{"formula": "Hf2TiTe6", "case": "neutral Ti on the Te site (Ti(Te)) (next to 3 Hf) in a sheet, simulation box of 27 atoms", "xc": "HSEsol", "remark": "doubtful", "work function [eV]": 4.68}
{"formula": "MgC2", "sg": "#136", "case": "Ta-on-Mg substitution (Ta(Mg)), substitution level 1/16", "xc": "DFT (PBEsol)", "remark": "doubtful: the result may have an error that comes from the set-up or the analysis", "largest local spin magnetic moment μ_spin [μB]": 0.340}
{"formula": "Y3RhAg2Ga3", "sg": "P-62m", "xc": "DFT (PBEsol)", "elastic-constant Debye temperature T_D [K]": 236.9}
{"formula": "Sr2Ir2Si", "sg": "#15", "xc": "r2SCAN meta-GGA", "shortest interatomic contact [Å]": 2.434}
{"formula": "Sc5Ga2N7", "sg": "#12", "case": "neutral missing N atom (v(N)) (site 4 of 4), 42 atoms per supercell, pure elements as reference", "xc": "DFT (PBEsol)", "E_f [eV]": 2.71}
{"formula": "TiMo2Si2C5", "sg": "#160", "case": "neutral missing Ti atom (v(Ti)), simulation box of 40 atoms", "xc": "HSEsol", "average DOS within approximately ±0.4 eV of the Fermi level [states/eV per atom]": 0.274}
{"formula": "CaAg2Sn", "sg": "Pmmn", "xc": "PET-OMat-S (machine-learned potential)", "remark": "doubtful: it relaxed to a cell whose proportions differ from the given one's by over 8%", "atomic volume [Å3/atom]": 23.2}
{"formula": "Y2RuAgC", "sg": "#123", "case": "Pt-on-Ag substitution (Pt(Ag)), substitution level 1/6", "xc": "PET-MAD-S 1.6 (machine-learned potential)", "energy of substitution [eV]": -1.71}
{"formula": "Y2Ag2Ga3", "sg": "#12", "xc": "DFT-LDA", "remark": "doubtful: it includes the strain energy of another functional's geometry", "formation enthalpy [eV/atom]": -0.50}
{"formula": "BaSr2V3O9", "sg": "#164", "xc": "r2SCAN meta-GGA", "remark": "doubtful: the cell and its end members may not have kept one structure", "enthalpy of mixing ΔH_mix from the Pm-3m end members BaVO3 and SrVO3 [meV per atom]": 12.61}
{"formula": "YPdBC", "case": "(100) slab, ≈9-Å-thick layer with the outermost Pd substituted by Rh, indices in the ordered crystal's lattice basis", "xc": "AM05", "average DOS within approximately ±0.2 eV of the Fermi level [states/eV per atom]": 0.308}
{"formula": "tetragonal LaVO4", "sg": "#141", "case": "Na-on-vanadium substitution (Na(V)), substitution level 1/6", "xc": "r2SCAN meta-GGA", "remark": "doubtful: two programs disagree under PBEsol", "energy of substitution [eV]": 9.87}
{"formula": "ordered AuBr0.5I0.5", "sg": "#101", "case": "atomically thin sheet, 2L", "xc": "HISS", "remark": "doubtful", "EA [eV]": 2.65}
{"formula": "SrMg2I6", "sg": "#12", "case": "atomically thin sheet, 2L", "xc": "r2SCAN+D3(BJ)", "calculated bandgap [eV]": 4.09}
{"formula": "CrPd4", "sg": "#87", "xc": "r2SCAN meta-GGA", "remark": "not the ground state", "atomic volume [Å3/atom]": 14.8}
{"formula": "CaRuO3", "sg": "#167", "case": "(11-20)-oriented surface, 5.5 Å thick film", "xc": "HSE06 hybrid DFT", "remark": "doubtful: the run may have ended in a false, metastable or unconverged electronic or spin state", "net magnetic moment μ [μB/atom]": 0.00}